{"compound": "AlVC2", "space_group": "P3m1", "system": "+1% biaxial strain in the (0001) plane", "method": "PBEsol", "cell volume per atom [Å^3/atom]": 10.6}
{"compound": "ZrSi5N8", "space_group": "I-4", "method": "GFN1-xTB (tight binding)", "remark": "without LO-TO splitting", "highest-frequency Γ mode without LO–TO splitting [cm-1]": 839}
{"compound": "La1 V1 Zn2", "space_group": "P4/mmm", "method": "PBEsol", "remark": "not the ground state; doubtful", "density of electronic states g(E) within roughly 0.2 eV on either side of the Fermi level [states/eV per atom]": 0.994}
{"compound": "O4 Si1 Zr1", "space_group": "Cmmm", "method": "r²SCANh", "calculated band-gap energy [eV]": 2.82, "measured": "O4 Si1 Zr1 (amorphous): band gap = 6.0 eV"}
{"compound": "As1 Cl1 Ni2", "space_group": "P4mm", "method": "LDA", "cell volume per atom [Å^3/atom]": 15.6}
{"compound": "VW2CN2", "space_group": "Cm", "system": "+3% biaxial strain in the (010) plane", "method": "PET-MAD-S 1.6 (machine-learned potential)", "ΔE vs. the undeformed cell [meV atom⁻¹]": 35.05, "average in-plane normal stress (+ tensile, − compressive) [GPa]": 19.04}
{"compound": "O4 Sc1 Ta1", "space_group": "P-4m2", "method": "HSEsol", "calculated band-gap energy [eV]": 4.01}
{"compound": "Mo1 N3 Ti2", "space_group": "P-3m1", "method": "PET-MAD-S 1.6 (machine-learned potential)", "cell volume per atom [Å^3/atom]": 9.6}